Relaxed structures from a DFT study of the Si vacancy at the Frank partial of vacancy type in Si (Fd-3m)

They can include metastable forms and reference structures, such as a clean host or a free molecule. Learned potentials proposed many of the starting structures, and made any amorphous part.

The defect in the dipole's cell (Si615), relaxed in r2SCAN:
615
Lattice="21.269 -20.057 -2.2998 19.0102 20.057 1.6686 0 0 15.3992" pbc="T T T"
Si 34.029 -6.048 -0.575
Si 34.033 -3.652 -0.587
Si 29.583 -3.14 -0.59
Si 36.267 -2.79 -0.603
Si 31.849 -7.043 -0.534
Si 22.986 -13.384 -0.359
Si 23.02 -11.032 -0.365
Si 29.71 -10.597 -0.445
Si 25.249 -10.159 -0.395
Si 25.285 -7.799 -0.398
Si 20.731 -7.299 -0.361
Si 27.477 -6.801 -0.44
Si 20.732 -4.991 -0.361
Si 27.513 -4.425 -0.429
Si 22.931 -4.211 -0.373
Si 18.63 -1.133 -0.375
Si 18.417 -17.28 -0.323
Si 20.695 -16.526 -0.338
Si 20.728 -14.175 -0.335
Si 16.153 -13.337 -0.291
Si 16.182 -10.974 -0.29
Si 18.466 -10.348 -0.327
Si 18.491 -8.028 -0.338
Si 14.019 -6.884 -0.294
Si 14.046 -4.547 -0.333
Si 16.354 -4.168 -0.348
Si 22.755 -1.932 -0.316
Si 24.849 -1.088 -0.274
Si 11.751 -9.725 -0.191
Si 11.73 -7.332 -0.162
Si 24.798 1.181 -0.201
Si 7.36 -6.052 -0.084
Si 7.395 -3.634 -0.042
Si 9.667 -2.886 -0.048
Si 0.563 0.393 0.034
Si 2.814 -0.379 0.05
Si 7.317 0.44 0.131
Si 27.055 1.438 0.07
Si 9.556 -0.348 0.242
Si 30.61 0.351 1.174
Si 32.887 -2.87 1.338
Si 13.199 -1.365 1.267
Si 32.875 -0.436 1.259
Si 39.684 -0.379 1.318
Si 37.428 0.392 1.306
Si 30.703 -6.3 1.394
Si 30.698 -3.856 1.368
Si 15.478 -1.138 1.423
Si 30.542 2.864 1.398
Si 32.825 3.633 1.393
Si 32.883 6.049 1.42
Si 26.363 -13.256 1.537
Si 26.391 -10.879 1.524
Si 28.572 -9.879 1.485
Si 28.609 -7.489 1.479
Si 24.12 -7.135 1.534
Si 24.13 -4.807 1.539
Si 26.318 -3.879 1.514
Si 15.466 1.127 1.518
Si 28.53 7.334 1.496
Si 28.516 9.729 1.525
Si 21.85 -17.287 1.582
Si 24.111 -16.489 1.572
Si 17.298 -14.132 1.621
Si 24.133 -14.126 1.562
Si 19.578 -13.426 1.593
Si 19.614 -11.086 1.591
Si 21.868 -10.315 1.564
Si 15.073 -10.131 1.641
Si 21.896 -7.981 1.558
Si 15.092 -7.775 1.626
Si 17.388 -7.252 1.59
Si 17.427 -4.95 1.578
Si 19.65 -4.222 1.57
Si 12.975 -3.652 1.59
Si 19.647 -1.914 1.562
Si 26.106 -1.592 1.604
Si 21.794 -1.135 1.624
Si 17.578 1.948 1.595
Si 23.911 4.205 1.604
Si 26.192 4.643 1.617
Si 26.232 6.959 1.593
Si 21.781 8.045 1.642
Si 21.796 10.364 1.644
Si 24.076 10.989 1.612
Si 24.092 13.349 1.624
Si 12.789 -10.705 1.714
Si 21.792 1.165 1.688
Si 17.364 4.224 1.669
Si 12.778 4.412 1.734
Si 19.56 5.006 1.656
Si 19.545 7.313 1.667
Si 14.992 7.801 1.71
Si 15.022 10.161 1.717
Si 17.249 11.041 1.685
Si 17.278 13.394 1.689
Si 19.533 14.188 1.665
Si 19.561 16.539 1.676
Si 21.835 17.294 1.665
Si 8.416 -6.997 1.825
Si 10.661 -6.369 1.787
Si 10.669 -3.949 1.834
Si 23.952 1.929 1.778
Si 12.803 6.79 1.753
Si 10.559 10.603 1.777
Si 3.976 -3.548 1.914
Si 6.249 -2.801 1.901
Si 3.989 2.802 1.947
Si 10.694 3.143 1.931
Si 6.227 3.661 1.936
Si 6.235 6.055 1.91
Si 8.415 7.055 1.877
Si 6.197 -0.388 2.031
Si 3.957 0.408 1.985
Si 27.416 0.275 2.155
Si 10.578 0.677 2.226
Si 29.482 -0.549 3.087
Si 12.627 -0.116 3.135
Si 36.268 -2.791 3.241
Si 36.274 -0.397 3.217
Si 34.021 0.395 3.19
Si 31.854 -7.056 3.301
Si 34.03 -6.05 3.272
Si 34.035 -3.653 3.257
Si 29.522 -3.077 3.279
Si 33.991 2.809 3.294
Si 36.269 3.561 3.274
Si 29.709 -10.597 3.403
Si 27.473 -6.797 3.413
Si 27.498 -4.42 3.431
Si 16.476 -1.9 3.367
Si 14.253 1.582 3.437
Si 29.385 3.765 3.362
Si 29.503 6.262 3.397
Si 31.774 6.934 3.356
Si 18.418 -17.28 3.521
Si 20.695 -16.525 3.509
Si 20.728 -14.175 3.512
Si 22.986 -13.384 3.49
Si 16.159 -13.329 3.55
Si 23.021 -11.032 3.483
Si 18.478 -10.33 3.519
Si 25.25 -10.159 3.454
Si 18.514 -8.004 3.509
Si 25.285 -7.799 3.451
Si 20.76 -7.258 3.487
Si 20.785 -4.937 3.487
Si 14.044 -4.549 3.515
Si 16.352 -4.169 3.499
Si 22.999 -4.125 3.477
Si 22.902 -1.812 3.543
Si 18.62 -1.133 3.469
Si 18.598 1.166 3.522
Si 25.533 1.459 3.473
Si 26.989 3.514 3.528
Si 25.163 7.792 3.54
Si 25.166 10.132 3.532
Si 27.443 10.67 3.462
Si 16.191 -10.962 3.557
Si 14.019 -6.885 3.554
Si 25.042 -0.918 3.557
Si 20.748 1.937 3.584
Si 13.98 3.863 3.634
Si 20.661 4.243 3.574
Si 16.167 4.816 3.605
Si 22.875 4.966 3.558
Si 16.16 7.143 3.626
Si 22.881 7.265 3.563
Si 18.384 7.995 3.598
Si 18.401 10.328 3.604
Si 13.878 10.883 3.647
Si 20.653 11.102 3.576
Si 13.903 13.261 3.644
Si 20.68 13.441 3.584
Si 16.13 14.136 3.617
Si 22.957 14.146 3.559
Si 16.148 16.5 3.616
Si 18.406 17.301 3.604
Si 11.751 -9.727 3.655
Si 11.729 -7.335 3.685
Si 11.665 7.488 3.689
Si 11.7 9.878 3.689
Si 7.36 -6.053 3.766
Si 7.395 -3.635 3.808
Si 9.666 -2.886 3.802
Si 9.548 3.891 3.85
Si 9.557 6.321 3.8
Si 2.813 -0.379 3.897
Si 0.561 0.393 3.878
Si 7.364 2.876 3.864
Si 7.316 0.439 3.982
Si 9.555 -0.349 4.092
Si 13.198 -1.367 5.116
Si 32.892 -0.435 5.09
Si 30.599 0.351 5.064
Si 37.433 0.392 5.145
Si 30.71 -6.319 5.22
Si 30.718 -3.886 5.175
Si 32.895 -2.869 5.178
Si 39.686 -0.379 5.162
Si 32.824 3.633 5.224
Si 28.571 -9.879 5.334
Si 28.607 -7.49 5.328
Si 15.477 -1.14 5.271
Si 30.535 2.869 5.26
Si 32.888 6.053 5.263
Si 28.536 7.333 5.338
Si 21.849 -17.287 5.431
Si 24.11 -16.489 5.421
Si 24.133 -14.126 5.412
Si 19.579 -13.424 5.439
Si 26.362 -13.256 5.387
Si 19.616 -11.083 5.439
Si 26.391 -10.879 5.373
Si 21.871 -10.31 5.41
Si 21.901 -7.975 5.407
Si 17.407 -7.233 5.436
Si 24.127 -7.126 5.381
Si 17.443 -4.934 5.421
Si 24.14 -4.794 5.397
Si 19.666 -4.211 5.412
Si 26.319 -3.837 5.373
Si 12.975 -3.654 5.438
Si 19.66 -1.906 5.391
Si 21.809 -1.131 5.447
Si 15.466 1.125 5.365
Si 21.921 1.165 5.436
Si 17.578 1.946 5.436
Si 24.136 1.886 5.418
Si 28.515 9.728 5.366
Si 17.298 -14.129 5.466
Si 15.109 -10.091 5.489
Si 15.115 -7.745 5.473
Si 26.174 -1.528 5.496
Si 17.367 4.223 5.516
Si 23.936 4.17 5.487
Si 26.217 4.576 5.491
Si 19.565 5.005 5.502
Si 26.252 6.908 5.452
Si 19.547 7.312 5.517
Si 21.783 8.042 5.493
Si 21.798 10.361 5.494
Si 17.247 11.042 5.534
Si 24.077 10.988 5.465
Si 24.093 13.348 5.476
Si 17.276 13.395 5.536
Si 19.531 14.189 5.513
Si 19.559 16.539 5.524
Si 21.833 17.295 5.514
Si 12.835 -10.645 5.563
Si 10.661 -6.371 5.635
Si 12.777 4.415 5.583
Si 12.8 6.794 5.601
Si 14.99 7.803 5.559
Si 15.02 10.164 5.565
Si 10.561 10.595 5.619
Si 8.416 -7 5.673
Si 10.669 -3.951 5.684
Si 8.414 7.054 5.726
Si 3.975 -3.547 5.763
Si 6.248 -2.801 5.75
Si 3.956 0.408 5.834
Si 3.989 2.802 5.796
Si 10.694 3.143 5.781
Si 6.226 3.661 5.785
Si 6.235 6.055 5.759
Si 6.197 -0.387 5.881
Si 27.878 0.016 6.021
Si 10.577 0.677 6.075
Si 29.782 -0.807 7.017
Si 12.626 -0.116 6.982
Si 34.049 0.392 7.023
Si 31.853 -7.051 7.149
Si 34.032 -6.052 7.12
Si 34.039 -3.657 7.102
Si 36.271 -2.791 7.089
Si 36.295 -0.397 7.059
Si 33.993 2.809 7.132
Si 36.271 3.562 7.117
Si 29.64 -3.224 7.151
Si 16.49 -1.894 7.21
Si 29.609 3.985 7.214
Si 29.619 6.4 7.246
Si 31.861 7.022 7.206
Si 22.986 -13.383 7.338
Si 23.02 -11.03 7.332
Si 29.708 -10.596 7.253
Si 25.249 -10.156 7.302
Si 25.287 -7.796 7.301
Si 20.745 -7.287 7.337
Si 27.474 -6.789 7.263
Si 20.749 -4.978 7.338
Si 27.515 -4.409 7.282
Si 16.361 -4.163 7.344
Si 22.951 -4.197 7.33
Si 18.639 -1.132 7.305
Si 18.659 1.168 7.327
Si 14.25 1.582 7.281
Si 27.444 10.666 7.31
Si 18.418 -17.279 7.369
Si 20.695 -16.524 7.358
Si 20.728 -14.173 7.36
Si 16.176 -13.322 7.403
Si 16.197 -10.958 7.407
Si 18.479 -10.336 7.37
Si 18.504 -8.016 7.359
Si 14.027 -6.875 7.403
Si 14.052 -4.54 7.364
Si 22.824 -1.912 7.371
Si 24.942 -1.08 7.415
Si 20.827 1.934 7.358
Si 27.311 3.693 7.418
Si 20.655 4.235 7.421
Si 22.862 4.947 7.411
Si 22.891 7.251 7.403
Si 25.172 7.774 7.385
Si 18.383 7.995 7.446
Si 25.169 10.119 7.378
Si 20.653 11.102 7.424
Si 20.679 13.441 7.432
Si 22.957 14.147 7.408
Si 11.761 -9.712 7.506
Si 11.736 -7.323 7.535
Si 24.931 1.186 7.485
Si 13.981 3.864 7.481
Si 16.169 4.816 7.451
Si 16.159 7.144 7.474
Si 11.664 7.489 7.539
Si 11.698 9.88 7.538
Si 18.4 10.328 7.452
Si 13.878 10.883 7.497
Si 13.903 13.26 7.491
Si 16.129 14.136 7.465
Si 16.148 16.5 7.463
Si 18.406 17.301 7.451
Si 7.36 -6.053 7.615
Si 7.395 -3.634 7.657
Si 9.666 -2.886 7.651
Si 2.812 -0.378 7.746
Si 0.56 0.393 7.726
Si 7.363 2.876 7.714
Si 9.547 3.891 7.7
Si 9.556 6.322 7.65
Si 7.317 0.439 7.833
Si 27.205 1.398 7.755
Si 9.557 -0.348 7.944
Si 30.777 0.345 8.887
Si 32.923 -2.88 9.038
Si 13.204 -1.364 8.963
Si 32.995 -0.441 8.957
Si 39.69 -0.378 9.012
Si 37.44 0.393 8.996
Si 30.73 -6.352 9.099
Si 30.763 -3.939 9.077
Si 15.484 -1.139 9.113
Si 30.609 2.902 9.096
Si 32.875 3.652 9.083
Si 32.912 6.074 9.116
Si 26.361 -13.255 9.236
Si 26.389 -10.878 9.223
Si 28.57 -9.879 9.184
Si 28.608 -7.489 9.179
Si 24.126 -7.131 9.234
Si 24.134 -4.802 9.247
Si 26.321 -3.845 9.228
Si 19.648 -1.915 9.241
Si 15.489 1.127 9.192
Si 17.608 1.944 9.248
Si 28.552 7.36 9.192
Si 28.523 9.746 9.221
Si 21.846 -17.286 9.282
Si 24.108 -16.489 9.271
Si 17.309 -14.125 9.321
Si 24.13 -14.125 9.261
Si 19.586 -13.422 9.293
Si 19.618 -11.083 9.291
Si 21.873 -10.313 9.263
Si 15.108 -10.093 9.34
Si 21.899 -7.979 9.259
Si 15.112 -7.747 9.324
Si 17.402 -7.238 9.287
Si 17.431 -4.94 9.273
Si 19.651 -4.221 9.265
Si 12.977 -3.65 9.288
Si 21.796 -1.144 9.293
Si 21.757 1.157 9.337
Si 23.948 4.194 9.336
Si 26.247 4.58 9.342
Si 19.558 5 9.349
Si 26.264 6.913 9.307
Si 21.786 8.037 9.332
Si 21.799 10.357 9.338
Si 24.078 10.985 9.309
Si 24.093 13.347 9.322
Si 12.834 -10.645 9.415
Si 26.107 -1.548 9.372
Si 23.902 1.922 9.402
Si 17.364 4.218 9.362
Si 12.778 4.414 9.431
Si 12.801 6.793 9.45
Si 19.549 7.308 9.36
Si 14.99 7.802 9.408
Si 15.02 10.162 9.414
Si 17.247 11.042 9.383
Si 17.276 13.395 9.385
Si 19.531 14.189 9.362
Si 19.559 16.54 9.372
Si 21.833 17.296 9.362
Si 8.417 -6.993 9.524
Si 10.663 -6.366 9.486
Si 10.671 -3.947 9.533
Si 10.56 10.599 9.468
Si 3.974 -3.546 9.611
Si 6.248 -2.802 9.6
Si 3.987 2.802 9.647
Si 10.695 3.143 9.63
Si 6.225 3.661 9.636
Si 6.234 6.056 9.609
Si 8.414 7.056 9.576
Si 6.194 -0.387 9.731
Si 3.952 0.408 9.684
Si 27.709 0.154 9.765
Si 10.588 0.677 9.927
Si 29.713 -0.682 10.724
Si 12.645 -0.108 10.831
Si 36.283 -2.792 10.945
Si 36.322 -0.397 10.924
Si 34.094 0.401 10.895
Si 31.868 -7.075 11.017
Si 34.039 -6.057 10.975
Si 34.054 -3.661 10.963
Si 29.594 -3.153 10.966
Si 34.018 2.816 10.994
Si 36.287 3.567 10.975
Si 29.71 -10.6 11.102
Si 27.475 -6.793 11.116
Si 27.509 -4.414 11.132
Si 16.478 -1.899 11.06
Si 14.283 1.584 11.123
Si 29.612 3.974 11.055
Si 29.619 6.396 11.094
Si 31.862 7.023 11.057
Si 18.419 -17.279 11.23
Si 20.696 -16.525 11.213
Si 20.728 -14.174 11.215
Si 22.986 -13.384 11.191
Si 23.02 -11.032 11.184
Si 18.475 -10.342 11.221
Si 25.25 -10.159 11.155
Si 18.497 -8.022 11.21
Si 25.286 -7.799 11.153
Si 20.737 -7.296 11.188
Si 20.737 -4.989 11.189
Si 14.045 -4.545 11.215
Si 16.352 -4.168 11.197
Si 22.937 -4.209 11.178
Si 22.778 -1.928 11.235
Si 18.622 -1.134 11.155
Si 18.574 1.166 11.199
Si 20.714 1.939 11.249
Si 25.171 7.786 11.231
Si 25.17 10.129 11.226
Si 27.445 10.676 11.162
Si 16.173 -13.325 11.255
Si 16.193 -10.962 11.258
Si 14.022 -6.879 11.254
Si 24.885 -1.102 11.286
Si 27.308 3.688 11.277
Si 13.982 3.861 11.329
Si 20.652 4.243 11.269
Si 16.166 4.811 11.298
Si 22.863 4.972 11.255
Si 16.161 7.14 11.322
Si 22.884 7.269 11.256
Si 18.385 7.992 11.292
Si 18.4 10.326 11.3
Si 13.879 10.882 11.346
Si 20.652 11.1 11.269
Si 13.905 13.259 11.341
Si 20.679 13.44 11.28
Si 16.131 14.135 11.315
Si 22.956 14.148 11.254
Si 16.15 16.499 11.313
Si 18.407 17.301 11.301
Si 11.758 -9.714 11.358
Si 11.732 -7.325 11.386
Si 24.857 1.164 11.371
Si 11.664 7.489 11.388
Si 11.699 9.88 11.387
Si 7.361 -6.052 11.466
Si 7.396 -3.634 11.508
Si 9.668 -2.885 11.502
Si 9.548 3.891 11.549
Si 9.556 6.321 11.499
Si 2.809 -0.378 11.599
Si 0.556 0.393 11.581
Si 27.123 1.402 11.633
Si 7.364 2.876 11.563
Si 7.318 0.439 11.68
Si 9.558 -0.348 11.791
Si 30.721 0.358 12.698
Si 13.209 -1.363 12.816
Si 32.954 -0.432 12.783
Si 30.719 -6.325 12.933
Si 30.733 -3.895 12.897
Si 32.909 -2.87 12.879
Si 39.689 -0.379 12.874
Si 37.437 0.393 12.866
Si 30.599 2.903 12.945
Si 32.869 3.65 12.935
Si 28.574 -9.883 13.033
Si 28.613 -7.495 13.026
Si 15.49 -1.139 12.972
Si 32.908 6.071 12.967
Si 28.546 7.354 13.041
Si 21.85 -17.287 13.134
Si 24.111 -16.489 13.122
Si 24.133 -14.125 13.113
Si 19.578 -13.427 13.145
Si 26.363 -13.256 13.087
Si 19.612 -11.088 13.143
Si 26.391 -10.879 13.074
Si 21.868 -10.317 13.114
Si 21.893 -7.984 13.109
Si 17.395 -7.244 13.138
Si 24.12 -7.135 13.084
Si 17.424 -4.945 13.124
Si 24.125 -4.807 13.094
Si 19.642 -4.226 13.116
Si 26.311 -3.851 13.077
Si 12.977 -3.65 13.139
Si 19.621 -1.919 13.096
Si 15.476 1.126 13.068
Si 17.59 1.946 13.141
Si 28.52 9.742 13.07
Si 17.296 -14.132 13.175
Si 15.101 -10.1 13.191
Si 15.106 -7.754 13.175
Si 26.076 -1.558 13.226
Si 21.76 -1.144 13.151
Si 21.699 1.156 13.195
Si 17.359 4.221 13.213
Si 23.931 4.205 13.179
Si 26.231 4.595 13.185
Si 19.551 5.005 13.196
Si 26.253 6.925 13.153
Si 19.545 7.313 13.212
Si 21.779 8.049 13.184
Si 21.795 10.366 13.189
Si 17.247 11.04 13.233
Si 24.075 10.995 13.155
Si 17.275 13.394 13.236
Si 24.092 13.353 13.17
Si 19.531 14.188 13.212
Si 19.557 16.539 13.224
Si 21.832 17.294 13.213
Si 12.827 -10.653 13.265
Si 10.662 -6.369 13.337
Si 23.829 1.935 13.251
Si 12.779 4.413 13.281
Si 12.801 6.793 13.3
Si 14.992 7.8 13.257
Si 15.02 10.161 13.265
Si 10.567 10.584 13.328
Si 8.417 -6.998 13.376
Si 10.671 -3.948 13.384
Si 6.249 -2.8 13.45
Si 8.414 7.053 13.426
Si 3.975 -3.547 13.462
Si 3.954 0.408 13.533
Si 3.987 2.802 13.496
Si 10.695 3.143 13.48
Si 6.225 3.661 13.485
Si 6.234 6.055 13.459
Si 6.197 -0.387 13.58
Si 27.67 0.149 13.631
Si 10.581 0.676 13.775
Si 29.683 -0.675 14.557
Si 12.631 -0.114 14.683
Si 36.276 -0.396 14.778
Si 34.023 0.393 14.754
Si 36.269 3.56 14.83
Si 16.484 -1.899 14.922
Si 33.99 2.809 14.853
Si 29.589 3.967 14.905
Si 29.607 6.387 14.944
Si 31.85 7.013 14.908
Si 14.257 1.583 14.984
Si 27.443 10.668 15.014
Si 18.602 1.167 15.079
Si 20.75 1.942 15.146
Si 27.278 3.717 15.12
Si 20.637 4.245 15.117
Si 22.838 4.98 15.094
Si 22.875 7.276 15.106
Si 25.156 7.804 15.071
Si 18.384 7.994 15.146
Si 25.163 10.14 15.071
Si 20.652 11.102 15.123
Si 20.679 13.441 15.132
Si 22.956 14.147 15.107
Si 13.981 3.864 15.182
Si 16.169 4.815 15.153
Si 16.16 7.142 15.174
Si 11.666 7.486 15.243
Si 11.701 9.876 15.247
Si 18.4 10.328 15.152
Si 13.88 10.881 15.2
Si 13.906 13.258 15.198
Si 16.132 14.135 15.168
Si 16.151 16.499 15.171
Si 18.408 17.3 15.156
Si 9.557 6.321 15.35
Si 7.364 2.876 15.413
Si 9.548 3.89 15.399
